Compound & Case & Functional & In 5p weight in the hole orbital created by vertical ionization [%] & C 2p weight in the hole orbital created by vertical ionization [%] & In 5s weight in the hole orbital created by vertical ionization [%] & H 1s weight in the hole orbital created by vertical ionization [%] & Hole-orbital weight outside the occupied free-atom shells (vertical ionization) [%] & RMS radius of the orbital vacated by vertical ionization [Å] \\
\hline
gaseous InMe(iPr) & name: isopropyl(methyl)indium & ωB97M-V//ωB97X-D3(BJ) & 39 & 23 & 23 & 5 & 6 & 2.1 \\